The band of the O-H stretch of weakly hydrogen-bonded OH bonded to Si (the higher in wavenumber of 2 such; 2 modes per cell) at the reacting site after the step O-H* + HfBr4 → O-HfBr3* + HBr on Q³ α-cristobalite SiO2(101) surface (4.9 SiOH nm⁻²) (1.6 nm² surface cell) was studied in rev-vdW-DF2 (remark: the product may have lower forms), where its bond length averaged over the stretching bonds equals 0.975 Å. Within rev-vdW-DF2, the band of the Si-Cl stretch of Cl bonded to Si (mixed with the motion of the slab's own bonds; one mode per cell) at the reacting site after the step MoO2Cl2 → MoO2Cl* + Cl* on bare p(2x2) Si(100) slab with buckled Si–Si dimers (1.2 nm² surface cell) (remark: the product may have lower forms) is found to have a bond length averaged over the stretching bonds of 2.091 Å.